Task: estimate the optB88-vdW result for Cu5AgP (P4/mmm).
Answer: DOS within ~0.2 eV of E$_F$ 0.336 states/eV per atom

Task: estimate the LDA result for MoRh (P4/mmm) (-0.8% biaxial strain in the (001) plane).
Answer: DOS within ~0.2 eV of E$_F$ 0.538 states/eV per atom and mean carrier speed at the Fermi energy 7.169 10⁵ m/s

Task: estimate the SCAN result for CoGeSi (P63/mmc).
Answer: DOS within ~0.2 eV of E$_F$ 0.578 states/eV per atom

Task: estimate the r2SCAN+D3(BJ) result for TeO2 (Aea2).
Answer: DOS within ~0.2 eV of E$_F$ 0.030 states/eV per atom